DFT results

formula & symmetry & method & absorption of a small sphere in water (400 to 700 nm) [μm²/μm³] & absorption of a small sphere in water (700 to 1350 nm) [μm²/μm³] \\
\hline
CaNiGe$_{3}$ & Cmmm & r²SCAN & 15 & 6.9 \\
Mg3Ga4 & Immm & r²SCAN & 5.1 & 1.7 \\
Y4InTe3 & Cmmm & r2SCAN+rVV10 & 20 & 10 \\
MgPd$_{2}$ZnAl$_{2}$ & P$\bar{3}$m1 & r²SCAN & 16 & 5.2 \\
Ca$_{3}$ZrRh$_{4}$ & P4/mmm & r²SCAN & 26 & 5.9 \\
Mo$_{2}$B$_{3}$ & Cmcm & r²SCAN & 15 & 3.0 \\
Zr3PtAl3 & Cmcm & r²SCAN & 17 & 5.4 \\
LaNbPO & P4/nmm & r²SCAN & 13 & 5.9 \\